compound; case; functional; remark; log10 of the rate constant of desorption of the gaseous product in s⁻¹ (250 °C)
clean amorphous HfO2; "reaction [C4H9S]* + Ru(tmm)(CO)3 → [C4H9S]Ru(tmm)(CO)2* + CO (Ru(tmm)(CO)3 = tricarbonyl(trimethylenemethane)ruthenium) at a full inhibitor layer of butanethiol (bound by BuSH → C4H9S* + H*; 0.8 per nm²), cell footprint 1.19 nm², gas pressure set to 10 Pa"; transition-state theory on HSE06-D3(BJ)//r²SCAN+rVV10; "not checked against measurements; one patch of a glass that a learned potential made; with estimated vibrations"; 12.9